{"formula": "C12H8MnN4S2", "sg": "C2/c", "xc": "r2SCAN+rVV10", "CBM effective mass [mₑ]": 3.10}
{"formula": "C8H11N5O3", "sg": "P-1", "xc": "r2SCAN+rVV10", "CBM effective mass [mₑ]": 3.50}
{"formula": "β-mercury sulfide", "xc": "HSE06 + spin-orbit coupling", "CBM effective mass [mₑ]": 0.05, "expt.": "electron mass = 0.028 m_e (β)"}
{"formula": "RbCo2F6", "sg": "C2/m", "xc": "r2SCAN+U", "CBM effective mass [mₑ]": 10.00}
{"formula": "KNaNbOF5", "sg": "P4/nmm", "xc": "r2SCAN", "CBM effective mass [mₑ]": 17.00}
{"formula": "HgPoCl", "sg": "C2/m", "xc": "r2SCAN+rVV10", "CBM effective mass [mₑ]": 0.12}
{"formula": "K5Cl4F", "sg": "I4/mmm", "xc": "r2SCAN+rVV10", "CBM effective mass [mₑ]": 0.61}
{"formula": "Sr3CaCoO6", "sg": "R-3c", "xc": "r2SCAN+U", "CBM effective mass [mₑ]": 5.30}
{"formula": "Ba2TiOF6", "sg": "Cc", "xc": "r2SCAN", "CBM effective mass [mₑ]": 33.00}
{"formula": "BaRh(SO4)2", "sg": "P-1", "xc": "r2SCAN", "CBM effective mass [mₑ]": 6.70}
{"formula": "Ac2HfP2N6", "sg": "R-3m", "xc": "r2SCAN", "CBM effective mass [mₑ]": 0.69}
{"formula": "LiYMg2S4", "sg": "P2/m", "xc": "r2SCAN", "CBM effective mass [mₑ]": 0.53}
{"formula": "Ag2CoI4", "sg": "I-42m", "xc": "r2SCAN+U+rVV10", "CBM effective mass [mₑ]": 12.00}
{"formula": "In2IrO6", "sg": "Pnnm", "xc": "r2SCAN", "CBM effective mass [mₑ]": 2.90}
{"formula": "SrPdIrO6", "sg": "P-31c", "xc": "r2SCAN", "CBM effective mass [mₑ]": 25.00}
{"formula": "Tb2OSeF2", "sg": "P63/m", "xc": "r2SCAN", "CBM effective mass [mₑ]": 2.20}
{"formula": "Na6PoO5", "sg": "I4mm", "xc": "r2SCAN", "CBM effective mass [mₑ]": 1.00}
{"formula": "K2PI5", "sg": "I4mm", "xc": "r2SCAN+rVV10", "CBM effective mass [mₑ]": 0.51}
{"formula": "SrCrF4", "sg": "I4/mcm", "xc": "r2SCAN+U", "CBM effective mass [mₑ]": 1.90}
{"formula": "Rb2AuF5", "sg": "P4/mmm", "xc": "r2SCAN", "CBM effective mass [mₑ]": 2.50}
{"formula": "Ca3AlN3", "sg": "Cmcm", "xc": "r2SCAN", "CBM effective mass [mₑ]": 0.27}
{"formula": "Na2BeB2O5", "sg": "C2/c", "xc": "r2SCAN", "CBM effective mass [mₑ]": 0.56}
{"formula": "Cu5ScS4", "sg": "Immm", "xc": "r2SCAN", "CBM effective mass [mₑ]": 0.83}
{"formula": "Rb2Pt(OH)6", "sg": "R-3", "xc": "r2SCAN", "CBM effective mass [mₑ]": 1.20}